[r²SCAN+rVV10] bare silicon (001) surface with a 2×1 reconstruction, band of the symmetric Ge-H stretch of GeH2 bonded to Ge (one mode per cell) at the reacting site after the step Ge2H6(g) → Ge2H5* + H* (at neighbouring atoms of two dimers in one row (bare Si and bare Ge)), 2.4 nm² surface cell (remark: the product may have lower forms): mean length of the stretching bonds = 1.526 Å, Cartesian force constant between the bond's two atoms (along the bond) = 16.4 eV/Å²
[optB88-vdW//rev-vdW-DF2] atomic H adsorbed on Co/Si-terminated CoSi(100) precovered with 1.9 (EtCp) per nm², 1.56 nm² cell (remark: the same calculation in rev-vdW-DF2 missed its lab check on clean surfaces): formation energy (against H2(g)) = -0.23 eV
[ωB97M-V/SMD//B3LYP-D4] Ge(OH)3-OSiH3 + OH⁻ reaction (aqueous, Ge-O cleavage, SiGe oxide cluster model), without additional explicit water molecules, etchant 1 mol L⁻¹, associative route (remark: this method missed its lab check; the change with temperature is unreliable; with so few waters the barrier may be far off): Gibbs energy barrier at 80 °C (largest rise from the reactants or any minimum reached first) = 43.0 kJ/mol, log10 of the Eyring rate per bond in s⁻¹ (80 °C, 1 mol/L of etchant) = 6.5
[ωB97X-D3(BJ)] protonolysis reaction Nb(CH3)3Cl2(g) + HCOOH(g) → Nb(HCOO)(CH3)2Cl2(g) + CH4(g): Nb-O distance (new bond in the first product) = 2.18 Å, Nb-O Mayer bond order (new bond in the first product) = 1.09, Hirshfeld charge on the Nb in the first product = 0.81 e, H-C distance (new bond in the second product) = 1.10 Å, H-C Mayer bond order (new bond in the second product) = 1.00
[DD-PBE0 on HSE06 geometries] HfZrO4 (space group Pc), F on O's site next to Sc on Hf's site, polar orthorhombic phase, Hf and Zr in alternate (001) planes, charge +1, spin 1/2, on the O site with 2 Hf and 1 Zr at a mean 2.11 Å, about C1 symmetry, nucleus: Zr with 7 O at 2.09 to 2.24 Å, 2.16 Å from the atom with the most spin (remark: a lower, rearranged state exists; the isotropic part lacks core polarization): axial ⁹¹Zr hyperfine coupling b (A∥ = a + 2b) = 0.50 MHz
[HSE06] InGaZnO4 (space group P2/m), Sn on In's site next to a vacancy of Zn, with its cations ordered, on the In site with 6 O neighbours at a mean 2.19 Å, net spin 1 μB at charge 0 and 0 μB at charge -1 (remark: one charge is never the lowest (negative U); such energies were too low in their lab check): vertical emission energy if radiative (electron capture at charge 0) = 0.74 eV, vertical photoionization energy (electron release from charge -1) = 2.99 eV, vertical photoionization energy (hole release from charge 0) = 2.28 eV
[rev-vdW-DF2 on r²SCAN+rVV10 geometries] amorphous phase of Al2SiO5, reaction Si-O + HCl → Si-Cl + H-O of one molecule with one Si-O bond, one site chosen for a low-lying TS, bond length 1.57 Å, attacked Si neighbors: 4 O, leaving O neighbors: 1 Si + 1 Al, Si–O–Al angle: 134° (remark: the same calculation in r2SCAN+rVV10 missed its lab check on reaction energies; a learned potential made the glass; other bonds change too; the search is unsure in glasses with a metal; the attacked bond doesn't fully break; includes a lasting rearrangement of the glass): reaction energy (from the free gas and the empty glass, negative if favourable) = 0.28 eV
[r2SCAN] monoclinic Ga2O3, vacancy on the Ga sublattice complexed with a Hf-for-Ga substitution (V_{Ga}–Hf_{Ga}), most stable geometry for each charge state (remark: not checked against measurements): relaxation volume (charge 0) = 3.7 Å³
[r²SCAN on r²SCAN+rVV10 geometries] bare, unpassivated (101) surface of the anatase polymorph of TiO2, S atom (bonded to H and C, and to Ti of the surface) of intact adsorbed EtSH, at a coverage of 0.86/nm²: Bader charge of S (ground state) = -0.06 e, Bader charge of S (with the core hole, counting its charge) = -0.08 e, adsorbate's gain of Bader electrons with the core hole (which overstates the charge transfer) = 0.18
[HSE06] tetragonal ordered Mg0.5Zn0.5Se (space group No. 115), Li-for-Mg substitution (Li_{Mg}), ordered phase of the alloy: distance from the Li atom to its nearest neighbour, Se (charge +1) = 2.35 Å, displacement of the Li atom from the lattice site (charge +1) = 0.43 Å
[r²SCAN+rVV10//rev-vdW-DF2] dissociation of adsorbed SiH3N(CH3)2 into adsorbed SiH2N(CH3)2 and H on the Si-terminated C54-TiSi2(111) surface precovered with 3.7 N(CH3)2/nm², supercell area of 1.36 nm² (remark: the same calculation in rev-vdW-DF2 missed its lab check on clean surfaces' barriers; the layer rearranges into a higher form than its reference, and a lower one may exist; it binds differently on the clean surface): energy of the transition state less that on the clean surface, both relative to the gas = 1.25 eV
[r²SCAN+rVV10] ferroelectric orthorhombic (Pca2_1) Hf0.5Zr0.5O2(001) sandwiched between CoAl(110) electrodes under short-circuit conditions, 8 cation planes thick, ordered alloy, CsCl-type CoAl strained to fit the film, abrupt single-domain model, polarization counted from cubic fluorite, polarized from bottom to top, with one O vacancy in the outermost layer at the top interface, one per 79 Å², neutral cell, planes counted from the interface that the polarization points away from (remark: not checked against measurements; the electrode is strained by up to 6.9%; the defect may be spread over several sites): density of states at the Fermi level in cation plane 1 = 0.033 per eV per cation, density of states at the Fermi level in cation plane 2 = 0.0023 per eV per cation, density of states at the Fermi level in cation plane 3 = 0.00011 per eV per cation, density of states at the Fermi level in cation plane 4 = 1.1e-05 per eV per cation, density of states at the Fermi level in cation plane 5 = 4.2e-05 per eV per cation, density of states at the Fermi level in cation plane 6 = 0.00061 per eV per cation
[TASK on r²SCAN geometries] InGaZnO4 (R3m) with W on 6.25% of the Ga sites (7.7×10²⁰ cm⁻³), crystal with Ga and Zn in separate layers, periodic array of neutral dopants, at the undoped r2SCAN lattice, site symmetry 3m, no spin-orbit coupling (remark: the same calculation in HSE06 missed its lab check; another form is close in energy, and other methods may prefer it): calculated change in the band gap (undoped host with as many electrons in jellium) = -0.023 eV, rise of the absorption edge (undoped host with as many electrons in jellium) = 0.906 eV, optical effective mass (undoped host with as many electrons in jellium) = 0.399 m_e, unscreened plasma energy (undoped host with as many electrons in jellium) = 1.63 eV
[PBEsol on HSE06 geometries] m-ZrO2, Hf-for-Zr substitution complexed with a F-for-O substitution (Hf_{Zr}–F_{O}), charge 0, spin 1/2, on the O site with 3 Zr at a mean 2.09 Å, about C1 symmetry, nucleus: Zr with 7 O at 2.07 to 2.26 Å, 3.39 Å from the atom with the most spin: net spin on the atom (in its Voronoi cell) = 0.044 electrons
[RPBE//rev-vdW-DF2] reaction Cu(dmap)2* → Cu(dmap)* + dmap* on Al/Cu-terminated θ-CuAl2(101), dmap: 1-dimethylamino-2-propoxide (remark: a bond is so stretched that an adsorbate may be little more than its pieces; it probably has a faster way to split): activation barrier from the adsorbed reactant = 0.31 eV
[r²SCAN+rVV10] pristine m-HfO2(-111) surface, band of the antisymmetric C-H stretch of CH3 bonded to N (the 2nd highest in wavenumber of 3 such; 2 modes per cell) at the reacting site after the step SiMe2(NMe2)2 → SiMe2(NMe2)* + NMe2*, 1.3 nm² surface cell (remark: such values missed their lab check in r2SCAN+rVV10; the product may have lower forms): harmonic wavenumber of the band's lowest mode = 3034 cm-1, harmonic wavenumber of the band's highest mode = 3056 cm-1, harmonic wavenumber (as seen by a field normal to the surface) = 3040 cm-1, harmonic wavenumber (as seen by a field parallel to the surface) = 3054 cm-1
[r2SCAN] wurtzite BeO (space group No. 186), Pt in an interstitial position (Pt_{i}): Bader charge of the Pt atom (defect charge +4) = 1.50 e, Bader charge of the Pt atom (defect charge +3) = 1.10 e, Bader charge of the Pt atom (defect charge +2) = 0.72 e, Bader charge of the Pt atom (defect charge +1) = 0.18 e, Bader charge of the Pt atom (defect charge 0) = -0.39 e, Bader charge of the Pt atom (defect charge -2) = -1.67 e
[ωB97X-D3(BJ)] product complex (PC) of the gas-phase protolysis reaction Nb(N(CH3)2)5 + HI → Nb(N(CH3)2)4I + HN(CH3)2, singlet state: entropy at 298 K and 1 bar relative to the separated reactants = -172.3 J/(mol K), total Hirshfeld charge on the first reactant's atoms = 0.22 e
[transition-state theory with Eckart tunneling on PW6B95-D3(BJ)//ωB97X-D3(BJ)] protonolysis reaction GeCl4(g) + (CH3)3CNH2(g) → GeCl3NHC(CH3)3(g) + HCl(g) (remark: the same calculation in ωB97M-V missed its lab check on rates): log10 of the rate constant in cm³ molecule⁻¹ s⁻¹ (100 °C, high-pressure limit) = -21.8, log10 of the rate constant in cm³ molecule⁻¹ s⁻¹ (200 °C, high-pressure limit) = -20.4, log10 of the rate constant in cm³ molecule⁻¹ s⁻¹ (300 °C, high-pressure limit) = -19.5, log10 of the rate constant in cm³ molecule⁻¹ s⁻¹ (400 °C, high-pressure limit) = -18.9
[harmonic transition-state theory on RPBE//rev-vdW-DF2] elementary step Si2H6* + F* → SiH3SiH2* + HF* on Si/Ti-terminated Ti5Si3(0001) (remark: the program warned about an electronic state; a much lower path may exist): log10 of the forward rate constant in s⁻¹ (200 °C, per site at unit coverages) = -14.2, log10 of the forward rate constant in s⁻¹ (300 °C, per site at unit coverages) = -9.3, log10 of the forward rate constant in s⁻¹ (400 °C, per site at unit coverages) = -5.8, log10 of the backward rate constant in s⁻¹ (300 °C, per site at unit coverages) = 7.7
[HISS] w-AlN, Re-for-Al substitution (Re_{Al}), total spin moment of 5 μB in the -1 charge state and 4 μB in the -2 charge state, with a metastable structure in the -2 charge state (remark: the carrier changes its orbital on the way; from an extrapolated curve; such barriers missed their lab check, and real ones can be far lower): classical capture barrier from the configuration-coordinate curves (electron capture at charge -1) = 0.00 eV
[ωB97M-V/C-PCM//B3LYP-D4] the aqueous cleavage of the Ge-O bond of Ge(OH)3-OGe(OH)3 (a cluster model of GeO2) by HF, no further explicit waters, etchant at 1 mol/L, associative path (remark: this method missed its lab check; the change with temperature is unreliable): log10 of the Eyring rate per bond in s⁻¹ (80 °C, 1 mol/L of etchant) = 1.9
[DD-r²SCAN] hexagonal La2O3 (space group P-3m1), F on O's site next to Ge on La's site, in its lowest form at each charge (remark: its two charges lie on unlike sites or axes; not checked against measurements): transition level above valence band (+2/0) = 3.89 eV, pressure coefficient of the transition level's height above the valence band (+2/0) = 10 meV/GPa, pressure coefficient of the transition level's depth below the conduction band (+2/0) = -7 meV/GPa
[r2SCAN] zinc-blende ZnS, Ge-for-Zn substitution (Ge_{Zn}), μ_tot(q = +2) = 0 μB, μ_tot(q = +1) = 1 μB (remark: this method missed its lab check): transition level above valence band (+2/+1) = 1.07 eV, transition level below conduction band (+2/+1) = 1.64 eV